According to r2SCAN meta-GGA, CsCl-type NiAl(110) under a thin melt-quenched TaN layer (layer of 43 atoms per nm², mean of 2 samples, 93 Å² surface cell) (remark: not checked against measurements; a learned potential made the layer) has a fraction of reflected electrons with conserved in-plane wavevector of 0.22 and an interband reflection probability of electrons of 0.14. According to r²SCAN+rVV10, wurtzite AlN with Zn on 4.17% of the cation sites and Sn on 4.17% of the cation sites (stress-free, one quasi-random Al44Zn2Sn2N48 cell) has a piezoelectrically stiffened longitudinal sound velocity along the c axis of 10.49 km s⁻¹. According to r2SCAN meta-GGA, Si at the coincidence-site interface formed by Ru(0001) and low (α) quartz SiO2(0001) with O termination (most stable site, one solute atom per 0.82 nm², matched at 13:4 surface cells, rotated by 13.9°, SiO2 strained by -0.9% and -0.9%) (remark: an idealized interface, with no sites tried inside the SiO2; a lower, rearranged form isn't counted) has a r_min(Si–O) measured from the solute of 1.64 Å, a Bader charge of the Si solute of 2.46 e and a Voronoi volume VV of solute Si of 9.7 Å³. At the r2SCAN meta-GGA level, an O atom (bonded to 1 In and 2 Zn; to 2 In and 2 Zn without the defect; 3.17 Å from the defect) at interstitial H (charge -1; as a hydroxyl; nearest metals Zn at 2.4 Å, Zn at 2.5 Å, In at 2.6 Å, In at 2.6 Å and In at 3.1 Å) in a-InGaZnO (In:Ga:Zn = 5:1:6) (remark: not checked against measurements; a learned potential made the glass; it may ionize in a larger cell; metals trap two of the electrons, and in HSE06 such forms are almost never as stable as charge +1; includes a lasting rearrangement of the glass; without the cell's charged background, about 0.2 eV higher per unit of positive charge; with the core hole its sign may differ) shows an initial-state O 1s core-level binding energy shift relative to the O average in the defect-free film of -0.72 eV and an initial-state O 1s core-level shift (CLS) from the same atom's binding energy in the pristine structure of -0.74 eV. According to ωB97M-V/SMD//B3LYP-D4 with no outer waters, aqueous-phase [VOCl2(OH)(H2O)]− (distorted trigonal bipyramidal, doublet) has a net atomic charge of vanadium from intrinsic atomic orbitals of 1.27 e, an average IAO charge per Cl ligand of -0.63 e, a net charge on the water ligand from IAO population analysis of 0.15 e, a partial charge on the hydroxide ligand from intrinsic atomic orbital analysis of -0.54 e, an IAO atomic charge of the oxido ligand of -0.62 e and a charge of the most positive hydrogen atom in the intrinsic atomic orbital basis of 0.435 e. According to r²SCAN+rVV10, parallel-stacked bilayer SnS2 in the AbC BcA configuration (sites lettered from the bottom, anions in capitals) has an interlayer distance between facing atomic planes of 3.127 Å, an interlayer shear phonon frequency with the layers treated as rigid of 16.7 1/cm and a wavenumber of the rigid-layer breathing mode of 31.5 1/cm. According to r2SCAN meta-GGA, single hydrogen atom at an oxygen vacancy site in amorphous In-Ga-Zn oxide, cation ratio In:Ga:Zn = 1:1:4 (charge 0, with H bonded to Zn at 1.73 Å, In at 1.94 Å, and 2.70 Å from the nearest O) (remark: a learned potential made the glass) has a QTAIM charge of H of -0.47 e. According to PBEsol on HSE06 geometries, an indium–oxygen divacancy (V_In–V_O) in bixbyite In2O3 (Ia-3) (charge 0, spin 1/2, on the In site with 6 O at a mean 2.19 Å, about C1 symmetry, nucleus: In with 6 O at 2.13 to 2.25 Å, 2.25 Å from the atom with the most spin) (remark: this charge is never the stable one; the sign means little, as η is near 1) has a ¹¹⁵In nuclear quadrupole coupling constant of 140 MHz. At the ωB97X-D3(BJ) level, the gas-phase silylation Co(acac)2 + SiH4 → Co(SiH3)(acac) + Hacac (Hacac: acetylacetone (enol), acac: acetylacetonate) shows a distance between the newly bonded Co and Si atoms in the first product of 2.39 Å, a Co–Si Mayer bond order in the first product (new bond) of 0.97, a q_Hirshfeld(Co) in product 1 of 0.36 e, a distance between the newly bonded H and O atoms in the second product of 1.01 Å and a second-product Mayer bond order for the newly created H–O bond of 0.86. According to r²SCAN + harmonic transition-state theory, an O vacancy near the interface of amorphous HfO2 on amorphous InGaZnO4 (2.4 Å into the amorphous InGaZnO4 from interface 1, total charge +1, reaction: H in the O vacancy → the vacancy + H on a nearby anion) (remark: one path at one site in one model; only H's modes are counted; no tunnelling; not checked against measurements) has a KIE (kH/kD) of the forward reaction at 125 °C of 1.8 and a KIE (kH/kD) of the forward reaction at 400 °C of 1.6. According to PBEsol on r²SCAN geometries, an additional copper atom in the amorphous Zr2Al2O7 matrix (Fermi level at mid-gap) (remark: not checked against measurements; a learned potential made the glass) has a minimum-energy charge state q of 1 e. According to HSE06 on r²SCAN+rVV10 geometries, a freestanding (010)-oriented monoclinic HfO2 (P21/c) thin film with a thickness of 6 cation layers (at +3% biaxial strain, bare) (remark: not checked against measurements) has a surface energy (mean of both faces, relative to the equally strained crystal) of 1.65 J/m², an energy relative to the unstrained bulk monoclinic (P21/c) phase of 521.2 meV per cation, an E_bulk(parent crystal, same strain) − E_bulk(monoclinic P21/c, unstrained) of 40.5 meV per cation and an absolute difference in E_vac between the top and bottom surfaces of 0.00 eV. According to r2SCAN meta-GGA, an O atom (neighbours In at 2.10 Å (which has 5 O), In at 2.12 Å (5 O), In at 2.20 Å (5 O); 5.63 Å from the defect) at an O vacancy holding one H (charge 0; as H on metal; the missing O was bonded to 2 In, 1 Ga and 1 Zn; nearest metals Zn at 2.0 Å, In at 2.3 Å, In at 2.3 Å, Ga at 2.3 Å and Ga at 3.3 Å) in a-InGaZnO (In:Ga:Zn = 4:1:1) (remark: not checked against measurements; a learned potential made the glass; it may ionize in a larger cell; this form is never the stable one in HSE06) has an A_iso(¹⁷O) of -60.7 MHz, a principal ¹⁷O HFCC (smallest in magnitude) of -52.4 MHz, a principal ¹⁷O hyperfine coupling constant of intermediate magnitude of -52.6 MHz and a ¹⁷O hyperfine tensor eigenvalue of greatest magnitude of -77.2 MHz. At the RPBE level, As on the Si site at the Σ11 (113)[1-10] symmetric tilt grain boundary in fluorite NiSi2 (one solute atom per 0.72 nm²) (remark: not checked against measurements) shows a Rice-Wang change in cleavage work per impurity atom (negative when embrittling), impurity at its minimum-energy site on either cleaved surface of -0.86 eV. At the HSE06 on r²SCAN geometries level, an In atom (bonded to 5 O at 2.09 to 2.27 Å) in a-InGaZnO (In:Ga:Zn = 2:1:2) (defect-free, quenched sample 1) (remark: such values missed their lab check, which had only other elements; a learned potential made the glass) shows a ¹¹⁵In quadrupolar coupling constant C_Q of 313 MHz. At the r²SCAN+rVV10 level, C2H2 adsorbed on β-Si3N4(0001) with 6.0 NH2 and 6.0 NH per nm² (coverage 0.67 per nm², intact) (remark: not checked against measurements) shows a binding energy to the surface (negative if bound) of -0.26 eV. According to CCSD(T)//ωB97X-D3(BJ), the dissociative attachment process e + SnOBr2 → O + SnBr2⁻ in the gas phase (remark: not checked against measurements) has a thermochemical threshold at 0 K of 0.77 eV. According to rev-vdW-DF2//r²SCAN+rVV10, the removal of one surface atom as H2O(g) on fluorinated wurtzite ZnO(0001), with 5.6 bridging F per nm², after adsorbing 7.4 HF per nm² (1.08 nm² cell) (remark: not checked against measurements; a rebuilt layer, which a real surface needn't reach; an upper bound; the polar slab has an unscreened field) has an energy of removal at the most favourable site found, using surface ligands where any are needed of 0.94 eV. According to r2SCAN meta-GGA, interstitial Pd (Pd_i) in wurtzite AlN (P6_3mc) (in the lowest form on its migration path) (remark: not checked against measurements) has a minimum principal component of the elastic dipole tensor for q = 0 (positive = expansive) of 20.1 eV, an intermediate eigenvalue of the elastic dipole tensor in charge state 0 (positive for lattice expansion) of 21.4 eV and a P1 in the 0 charge state (elastic dipole principal values ordered P1 ≥ P2 ≥ P3, positive for dilatation of the crystal) of 26.2 eV. According to r²SCAN+rVV10, the reaction O-HfCl3* + H2O → O-HfCl2(OH)* + HCl (co-reactant's ligand exchange; following O-H* + HfCl4 → O-HfCl3* + HCl; the grafted Hf is bonded to two O and one OH of the surface) on hydroxylated m-ZrO2(-111) with 4.5 bridging OH groups per nm² (1.33 nm² cell) (remark: the saddle covers only part of the step) has a TS distance between the H and Cl atoms that become bonded of 1.94 Å, a TS distance between the Hf and O atoms that become bonded of 2.23 Å, a d(O–H) at the TS (bond cleaved) of 1.01 Å, a d(Hf–Cl) at the TS (bond cleaved) of 3.46 Å and a minimum possible magnitude of the imaginary frequency at the saddle point of 76 1/cm. According to transition-state theory on rev-vdW-DF2//r²SCAN+rVV10, the reaction MoO2Cl2 → MoO2Cl* + Cl* on bare CoSi2(111), ending in a Si-Co-Si trilayer (1.10 nm² cell, gas at 10 Pa) (remark: this method missed its lab check on sticking probabilities; a higher saddle may lie on the way; other bonds change too) has a decadic logarithm of the reverse reaction rate constant, k in s⁻¹, at 250 °C of 12.2. According to ωB97M-V/SMD//B3LYP-D4 with no outer waters and a literature proton hydration energy, the complexation of [TeCl2(OH)2(H2O)] by Cl⁻ in water that consumes H⁺ and yields [TeCl3(OH)(H2O)] plus H2O (remark: not checked against measurements, and ωB97M-V/SMD's mean absolute error on binding constants is 8.1 log units) has a logarithm of the equilibrium constant (log_10 K) at 25 °C of 1.2 and a standard Gibbs energy of reaction (ΔrG°) at 25 °C of -6.9 kJ/mol. According to RPBE//rev-vdW-DF2, the reaction TiCpNCl2* → TiCpCl2* + N* on N/Ti-terminated TiN(100) (remark: DFT didn't follow the whole path) has a transition-state energy relative to the adsorbed reactant of 2.59 eV. According to HSE06 on r²SCAN geometries, an O atom (bonded to 1 In and 3 Zn; 2.71 Å from the defect) at an O vacancy holding two H (charge 0; as two H on metals; the missing O was bonded to 2 In, 1 Ga and 1 Zn; nearest metals Ga at 1.8 Å, In at 2.2 Å, In at 2.3 Å, Zn at 2.3 Å and In at 3.6 Å) in amorphous InGaZnO4 (cooled at 270 K/ps) (remark: such values missed their lab check; a learned potential made the glass) has an electric quadrupole coupling constant C_Q of the O-17 nucleus of 3.10 MHz.